First-principles data

crystal, symmetry, case, functional, remark, "E_sol(Mn), Ni-rich, μ_Mn = E_bulk(Mn) [eV]", "E_sol(Mn), Si-rich, μ_Mn = E_bulk(Mn) [eV]"
NiSi, "Pnma, orthorhombic", "manganese incorporated on the nickel sublattice, Δμi ≤ 0 and vacancy E_f ≥ 0 as the only bounds on the rich limits, no limits from other compounds", r²SCAN, not checked against measurements, 0.66, -0.29